Computed values

Within r2SCAN, a Zn atom (bonded to 5 O; 3.02 Å from the defect) at an O vacancy (charge 0; the missing O was bonded to 3 In and 1 Zn; nearest metals Zn at 1.6 Å, In at 2.0 Å, In at 2.3 Å, In at 2.5 Å and Zn at 3.0 Å) in amorphous form of InGaZnO4 (remark: such values missed their lab check; a learned potential made the glass) is found to have a C_Q(⁶⁷Zn) of 19.3 MHz and an EFG asymmetry parameter η of 0.53.